Simulation summary

| crystal | space group | system | method | remark | result |
|---|---|---|---|---|---|
| rhombohedral Ti5Ga2C3 | R-3m, no. 166 | - | DFT (r2SCAN) | - | electronic DOS in a window of about ±0.2 eV centered on the Fermi energy 0.298 states/eV per atom |
| orthorhombic Ni3Co3Ga2 | Pmmm, no. 47 | (001) plane strained biaxially by +3.6% | optB88-vdW | - | electronic DOS in a window of about ±0.2 eV centered on the Fermi energy 1.186 states/eV per atom; spin polarization near the Fermi level -72.66 %; maximum atom-resolved spin moment 1.361 Bohr magnetons |
| NiAu | R-3m | - | DFT (r2SCAN) | doubtful | electronic DOS in a window of about ±0.2 eV centered on the Fermi energy 1.101 states/eV per atom; Fermi velocity averaged over the Fermi surface 3.461 10⁵ m/s; maximum atom-resolved spin moment 0.646 Bohr magnetons |
| orthorhombic CrIr3Ru2 | Amm2, no. 38 | uniaxial [010] strain of -1% | DFT (r2SCAN) | - | electronic DOS in a window of about ±0.2 eV centered on the Fermi energy 0.737 states/eV per atom; E_strain 2.608 meV atom⁻¹; σ_uniaxial (tensile > 0) -5.982 GPa |
| monoclinic MnIrO4 | P2/m, no. 10 | (100) plane strained biaxially by -1% | DFT (LDA) | - | electronic DOS in a window of about ±0.2 eV centered on the Fermi energy 0.500 states/eV per atom; spin polarization near the Fermi level 33.49 %; maximum atom-resolved spin moment 2.638 Bohr magnetons |
| hexagonal MgZrPd | P-62m, no. 189 | - | MS0 | - | electronic DOS in a window of about ±0.2 eV centered on the Fermi energy 0.832 states/eV per atom |
| monoclinic Nb2TaV2Al | C2/m, no. 12 | under +1.5% shear between [001] and [010] | AM05 | - | electronic DOS in a window of about ±0.2 eV centered on the Fermi energy 0.978 states/eV per atom |
| rhombohedral Cu3In2Sn3 | R-3m, no. 166 | - | r²SCAN+rVV10 | - | electronic DOS in a window of about ±0.2 eV centered on the Fermi energy 0.315 states/eV per atom |
| Ni5AuIn2 | I4/mmm | - | HISS | - | electronic DOS in a window of about ±0.2 eV centered on the Fermi energy 0.235 states/eV per atom; maximum atom-resolved spin moment 0.985 Bohr magnetons |
| orthorhombic Ti3MoSi4 | Pmmm, no. 47 | - | PBEsol+SOC | - | electronic DOS in a window of about ±0.2 eV centered on the Fermi energy 0.628 states/eV per atom |
| orthorhombic Zr3AlN | Cmcm, no. 63 | uniaxial [010] strain of +1% | r²SCAN-L | - | electronic DOS in a window of about ±0.2 eV centered on the Fermi energy 0.579 states/eV per atom |
| tetragonal FeCo3Al2 | P4/mmm, no. 123 | uniaxial [001] strain of -0.5% | PBEsol+SOC | - | electronic DOS in a window of about ±0.2 eV centered on the Fermi energy 0.415 states/eV per atom; maximum atom-resolved spin moment 2.761 Bohr magnetons; magnitude of the largest atomic orbital magnetic moment 0.050 Bohr magnetons |